Within DD-PBE0 on HSE06 geometries, the (Te_{Si}–Bi_{Si}) defect complex in silicon-I (charge 0, spin 1/2, about C3v symmetry, nucleus: Si with 4 Si at 2.36 Å, 4.48 Å from the atom with the most spin, mean of 3 alike, the lower in isotropic coupling's size of 2 such) (remark: probably depends on the cell's size; the isotropic part lacks core polarization) is found to have an isotropic HFCC of ²⁹Si of -14.7 MHz and a ²⁹Si anisotropic HFCC A_aniso (A∥ = A_iso + 2A_aniso) of -0.10 MHz.
Within r2SCAN on HSE06 geometries, a pair made of a C self-interstitial and a vanadium-on-Si substitution in 4H-silicon carbide [P63mc, no. 186] (4H polytype, charge +1, spin 1, on the quasi-cubic site of Si, about C3v symmetry, nucleus: Si with 4 C at 1.85 to 1.96 Å and 1 V at 2.58 Å, 2.58 Å from the atom with the most spin, mean of 3 alike) (remark: the ground state is unsure; the isotropic part lacks core polarization) is found to have an isotropic HFCC of ²⁹Si of -9.94 MHz and a ²⁹Si anisotropic HFCC A_aniso (A∥ = A_iso + 2A_aniso) of -1.59 MHz.
Within PBEsol on HSE06 geometries, the (Ti_{Si}–Si_{N}) defect complex in beta-silicon nitride [P63/m, no. 176] (charge +3, spin 1, on the N site with 3 Si at a mean 1.74 Å, about Cs symmetry, nucleus: Si with 4 N at 1.70 to 1.79 Å, 3.13 Å from the atom with the most spin, mean of 2 alike) (remark: the isotropic part lacks core polarization) is found to have an isotropic HFCC of ²⁹Si of -2.53 MHz and a ²⁹Si anisotropic HFCC A_aniso (A∥ = A_iso + 2A_aniso) of -0.43 MHz.
A vanadium-on-Si substitution in zinc-blende SiGe [F-43m, no. 216] (an ordered alloy, charge -1, spin 1, about Td symmetry, nucleus: Si with 4 Ge at 2.39 to 2.41 Å, 3.94 Å from the atom with the most spin, mean of 12 alike) was studied in hybrid DFT (HSE06) (remark: the isotropic part lacks core polarization), where its isotropic HFCC of ²⁹Si equals -7.52 MHz and its ²⁹Si anisotropic HFCC A_aniso (A∥ = A_iso + 2A_aniso) equals -0.32 MHz.
The (Y_{Zr}–F_{O}) defect complex in zircon (ZrSiO4) (charge +1, spin 1/2, about C1 symmetry, nucleus: Si with 4 O at 1.60 to 1.67 Å, 1.67 Å from the atom with the most spin) was studied in PBEsol on HSE06 geometries (remark: the isotropic part lacks core polarization), where its isotropic HFCC of ²⁹Si equals 14.5 MHz and its ²⁹Si anisotropic HFCC A_aniso (A∥ = A_iso + 2A_aniso) equals -0.42 MHz.
Within DD-PBE0 on HSE06 geometries, the (Na_{i}–N_{O}) defect complex in alpha-quartz silica (charge +1, spin 1/2, about C1 symmetry, nucleus: Si with 3 O at 1.59 to 1.63 Å and 1 N at 1.72 Å, 1.72 Å from the atom with the most spin) (remark: the isotropic part lacks core polarization) is found to have an isotropic HFCC of ²⁹Si of 40.6 MHz and a ²⁹Si anisotropic HFCC A_aniso (A∥ = A_iso + 2A_aniso) of 0.45 MHz.